Compound & Symmetry & System & Method & Result \\
\hline
Al1 Ga2 In1 O6 & Cm & applied [001]–[010] shear of +1.5% & MACE-MPA-0 (machine-learned potential) & strain energy per atom 0.311 meV per atom; shear stress component 0.573 GPa \\
Ge2 N2 O1 & Cmc2$_1$ & ε$_{biax}$ = +1% in the (100) plane & GGA-PBE & strain energy per atom 1.561 meV per atom; average in-plane stress (σ$_{xx}$ + σ$_{yy}$)/2 (tensile > 0) 1.942 GPa \\